First-principles data

Q: What does WC give for the (110) surface plane of ordered Ta0.25Nb0.75 [Fm-3m, cubic] (11.6 Å thick layer) (remark: doubtful: it includes the strain energy of another functional's geometry)?
A: The surface energy σ is 2.37 J m⁻².

Q: What does AM05 give for C_N (site 3 of 5) in Ga6N5P [Cm, monoclinic] (1/10 substitution) (remark: doubtful: it includes the strain energy of another functional's geometry)?
A: The substitution energy E_sub is 2.33 eV.

Q: What does GGA-PBE give for the (11-20) surface plane of ordered Sn0.5Ge0.5 [P3m1, trigonal] (H-capped slab of thickness 4.3 Å)?
A: The conduction band minimum below the vacuum level is 3.21 eV.

Q: What does GGA-PBEsol give for chalcopyrite-type zinc tin antimonide?
A: The average volume per atom is 31.0 Å³ per atom.

Q: What does r2SCAN+SOC give for the (100) surface plane of Ga3PBi2 [Imm2, orthorhombic] (6.4 Å thick layer)?
A: The calculated electronic band gap is 0.00 eV.

Task: estimate the GGA-PBE result for Sb_Sn in stannite-type Cu2HgSnS4 (1/4 substitution).
Answer: a 5.648 Å, lattice parameter c 11.11 Å, average distance from the dopant site to its 4 nearest neighbors 2.572 Å and volume change per atom 0.698 %

Task: estimate the PBEsol+D3(BJ) result for neutral V_B in cristobalite-type boron arsenate (30-site supercell) (remark: doubtful).
Answer: calculated largest energy gap near the Fermi level 1.532 eV

Task: estimate the LDA result for P_S (next to 3 Mo) in TaMoS4 [P-6m2, hexagonal] (1/16 substitution) (remark: doubtful: it includes the strain energy of another functional's geometry).
Answer: substitution energy E_sub 1.88 eV

Q: What does GGA-PBEsol give for a neutral Sn-on-Pb antisite in PbSnS2 [R-3m] (28-atom cell, from the pure elements) (remark: doubtful: it includes the strain energy of another functional's geometry)?
A: The ΔEf is 0.26 eV.

Q: What does WC give for zinc-blende Si0.5Ge0.5 [F-43m, cubic]?
A: The Debye temperature derived from elastic moduli is 456.7 K.

Task: estimate the GGA-PBEsol result for Ba4Ge2Se4TeS3 [Pm, monoclinic] (remark: doubtful: the cell and its end members may not have kept one structure).
Answer: alloy formation enthalpy from the P21/m parent compounds Ba2GeSe2Te2 and Ba2GeSe2S2 7.176 meV atom⁻¹

Task: estimate the r2SCAN+rVV10 result for neutral Li_i in KSnAs [P63mc, hexagonal] (24-atom host supercell, chemical potentials taken from the elemental phases) (remark: doubtful: it includes the strain energy of another functional's geometry).
Answer: ΔEf 0.54 eV